First-principles data

When the recoil ejection of Si(NH2) from the surface of rearranged form of amorphous Si3N4 with NH2 and NH (kick along the outward normal to the group Si(NH2) as a whole, which has 3 Si-N bonds to the surface and whose Si lies 2.25 Å below the highest atom, 1.16 nm² cell at 0 K, one trajectory after a recoil of 15.18 eV) is calculated with r²SCAN molecular dynamics (remark: a learned potential made the glass), the displacement of the most displaced slab atom as the departing Si(NH)(NH₂) clears the surface is 1.66 Å.

We ran r²SCAN molecular dynamics on the recoil ejection of SiCl from the surface of H-capped Si(111) (one H per first-layer Si) functionalized with 7.8 Cl per nm² by displacement of H (SiCl with 3 Si-Si bonds to the surface given 8.435 eV of translational energy straight out along the normal, its Si starting 2.06 Å under the highest atom, single run in a 1.15 nm² cell at 0 K) and found that its displacement of the most displaced slab atom as the departing SiCl clears the surface is 0.15 Å.